DFT results

Within MACE-MPA-0 (machine-learned potential), Au₄Ag₄Cd (I4/mmm) is found to have a shear modulus (Hill average) of 24.42 GPa, a Young's modulus (Hill average) of 67.57 GPa, an elastic constant C11 of 134.4 GPa, an elastic constant C12 of 64.92 GPa, an elastic constant C13 of 88.25 GPa and an elastic constant C33 of 117.2 GPa.
TiCoNi₂Ge₂ (P4mm) was studied in PET-OMat-S (machine-learned potential) (remark: doubtful: the cell is unstable against strain in DFT), where its shear modulus (Hill average) equals 39.32 GPa, its Young's modulus (Hill average) equals 107.9 GPa, its elastic constant C11 equals 173.2 GPa, its elastic constant C12 equals 124.9 GPa, its elastic constant C13 equals 111.1 GPa and its elastic constant C33 equals 240.3 GPa.
Within MACE-MPA-0 (machine-learned potential), SnPtNi₆ (P4/mmm) is found to have a shear modulus (Hill average) of 83.61 GPa, a Young's modulus (Hill average) of 218.4 GPa, an elastic constant C11 of 266.2 GPa, an elastic constant C12 of 146.8 GPa, an elastic constant C13 of 152.0 GPa and an elastic constant C33 of 256.3 GPa.
Within LDA, rock-salt LaN is found to have a shear modulus (Hill average) of 70.80 GPa, a Young's modulus (Hill average) of 181.0 GPa, an elastic constant C11 of 232.9 GPa, an elastic constant C12 of 87.90 GPa, an elastic constant C44 of 69.68 GPa and a Poisson's ratio (Hill average) of 0.279.
CuPbSiP₃ (Cm) was studied in PET-OMat-S (machine-learned potential), where its shear modulus (Hill average) equals 29.98 GPa, its Young's modulus (Hill average) equals 78.43 GPa, its Poisson's ratio (Hill average) equals 0.308, its longitudinal speed of sound in a polycrystal equals 4.604 km/s, its transverse speed of sound in a polycrystal equals 2.424 km/s and its elastic Debye temperature equals 291.3 K.
YCuF₆ (R3̄) was studied in r2SCAN, where its shear modulus (Hill average) equals 24.69 GPa, its Young's modulus (Hill average) equals 55.81 GPa, its elastic constant C11 equals 48.35 GPa, its elastic constant C12 equals -6.35 GPa, its elastic constant C13 equals 24.90 GPa and its elastic constant C33 equals 82.74 GPa.
Ga₅AlN₃As₃ (P3m1) was studied in SevenNet-0 (machine-learned potential), where its shear modulus (Hill average) equals 17.98 GPa, its Young's modulus (Hill average) equals 48.83 GPa, its elastic constant C11 equals 75.51 GPa, its elastic constant C12 equals 52.78 GPa, its elastic constant C13 equals 40.64 GPa and its elastic constant C33 equals 97.55 GPa.
Within PET-OMAD-S (machine-learned potential), Cd₂SnS₃ (Immm) is found to have a shear modulus (Hill average) of 29.35 GPa, a Young's modulus (Hill average) of 77.60 GPa, a highest zone-centre vibration of the computed cell of 232.1 cm⁻¹, a Poisson's ratio (Hill average) of 0.322, a longitudinal speed of sound in a polycrystal of 4.381 km/s and a transverse speed of sound in a polycrystal of 2.245 km/s.